Calculated properties

hybrid DFT (HSE06) predicts that Li2MgPaS4 (lithium magnesium protactinium sulfide) [I-4m2] has a theoretical band gap of 1.71 eV.
DFT (r2SCAN) gives Ir-193 Moessbauer spectrometry of Y-Ni-Ir-Al compound YNiIr2Al4 [R-3m] a quadrupole splitting (Ir) of 0.04 mm/s.
DFT (r2SCAN) predicts that the 193Ir Mössbauer spectrum of La11Ir4In9 [Cmmm] has a quadrupole splitting (Ir) of 6.12 mm/s, a field gradient Vzz (Ir) of 37.9 ×10²¹ V/m² and a field gradient's asymmetry (Ir) of 0.54.
GW (G0W0 from r2SCAN) gives Ag2CdSnSe2S2 [C2] a theoretical band gap of 1.17 eV.
DFT (r2SCAN) gives Li2CeBiSe4 (lithium cerium bismuth selenide) [P2/m] a cohesive energy of 3.81 eV/atom and a density of 5.66 g/cm³.
r2SCAN+SOC gives LaMn2Ni3 [P6/mmm] a magnetic anisotropy energy of -0.097 meV per magnetic atom.
DFT (r2SCAN) gives NiPt2Au [P4mm] a field gradient Vzz (Au) of 1.02 ×10²¹ V/m² and a field gradient's asymmetry (Au) of 0.00.
DFT (r2SCAN) predicts that Y3Au4Si4 (yttrium gold silicide) [Immm] has a field gradient Vzz (Au) of -10.9 ×10²¹ V/m², a field gradient's asymmetry (Au) of 0.57, a quadrupole coupling size (Au) of 144 MHz and a highest NQR line (Au) of 75.8 MHz.
DFT (r2SCAN) predicts that CeYCu2O2S2 [P4mm] has a volume of 15.8 Å³/atom.
r2SCAN+rVV10 predicts that Rb2Au2UTe4 [C2/m] has a field gradient Vzz (Au) of 39.3 ×10²¹ V/m² and a field gradient's asymmetry (Au) of 0.29.
DFT (r2SCAN) gives Fe-B-Ta glass (32 at.% B and 8 at.% Ta, balance Fe) (remark: a learned potential made the glass; the density missed its lab check) a mean coordination by solid-angle shells of 11.735 and a mean bond length by solid-angle shells of 2.428 Å.
r2SCAN with HSE06 band edges predicts that Nb on Ti's site in SrMg3TiN4 [I41/a] has a classical barrier to nonradiative capture (hole capture at charge 0) of 1.61 eV.
r2SCAN+SOC gives VFeCu [Cmcm] an orbital moments (spins along b, Fe) of 0.044 μB and an orbital moments (spins along a, Fe) of 0.045 μB.
DFT (r2SCAN) predicts that RaHg4F12 (radium mercury fluoride) [Im-3m] has a sunlight absorbed by an opaque piece of 56 % and a daylight through a 10 nm film of 97 %.
DFT (r2SCAN) gives the Mg-Ir-Pt compound Mg4IrPt3 [P4/mmm] a field gradient Vzz (Ir) of 4.99 ×10²¹ V/m², a field gradient's asymmetry (Ir) of 0.00, a quadrupole coupling size (Ir) of 98.5 MHz and a highest NQR line (Ir) of 49.3 MHz.
r2SCAN+rVV10 shifted to the HSE06 gap gives C16H8N2 [P-1] a direct absorption at 589 nm of 5.3 per μm.